Calculated properties

According to r2SCAN+rVV10, MgNa₂KP in P4/nmm, #129 has a ΔEf of -0.4 eV per atom.

At the r²SCAN level, Al₇Cu₇Pt₂ in C2/m, #12 shows a ΔEf of -0.4 eV per atom.

At the r²SCAN level, CaCs₂SiO₄ in Pmn2₁, #31 shows a ΔEf of -2.7 eV per atom.

At the r2SCAN+rVV10 level, Al₂Ca₃Na₂F₁₄ in I2₁3, #199 shows a ΔEf of -3.9 eV per atom.

According to GGA-PBE, Y₂LuC₆ in I4/mmm, #139 has a ΔEf of -0.2 eV per atom.

According to optB86b-vdW, SnInBr₃ in R3̄, #148 has a ΔEf of -0.7 eV per atom.

According to r²SCAN, Ca2Mg5Pd3 in P4/mbm has a ΔEf of -0.4 eV per atom.

At the r²SCAN level, CuLa₂Ge₆ in Amm2, #38 shows a ΔEf of -0.5 eV per atom.

At the r²SCAN level, Zr₃O₄F₄ in Cmmm, #65 shows a ΔEf of -3.9 eV per atom.

According to r²SCAN, Be₂AuTa₂ in P4/mbm, #127 has a ΔEf of -0.3 eV per atom.

At the r2SCAN+rVV10 level, nadorite (PbSbO₂Cl) shows a ΔEf of -1.5 eV per atom.

At the r2SCAN+rVV10 level, Li3PO2S2 in P21 shows a ΔEf of -1.8 eV per atom.